Calculations on rock-salt SnAs (Fm-3m) with DFT-HSE06 (remark: not checked against measurements) yield a product ρλ of resistivity and mean free path (constant mean free path) of 9.60 ×10⁻¹⁶ Ω m². With r²SCAN+rVV10, we obtain for wurtzite GaN with Sr on 8.33% of the cation sites and Ti on 8.33% of the cation sites (stress-free, one quasi-random Ga40Sr4Ti4N48 cell, uniform polarization reversal through the layered hexagonal structure) a mean travel of the anions relative to the cations of 1.266 Å and an effective charge of an anion over its travel of -3.00 e. Calculations on gaseous WSF2⁻ (doublet, anion of: difluorosulfidotungsten) with ωB97M-V//ωB97X-D3(BJ) yield an electronic energy of the quartet relative to the doublet of 0.34 eV. Calculations on the SiCl₄/wurtzite ZnO(10-10) adsorption system, fluorinated surface with 11.9 fluorine atoms/nm² (coverage 0.75 × 10¹⁴ cm⁻², molecular state) with r²SCAN+rVV10 (remark: the surface is metastable, as it has a lower form; at best metastable, as a reacted form is lower in r2SCAN+rVV10) yield a deformation energy of the surface of 0.04 eV, a deformation energy of the adsorbate of 0.00 eV, an interaction energy of the deformed adsorbate and surface of -0.58 eV, a nonlocal dispersion term of the adsorption energy of -0.34 eV, a zero-point energy change on adsorption of 0.01 eV and a highest harmonic wavenumber of the adsorbate of 618 cm-1.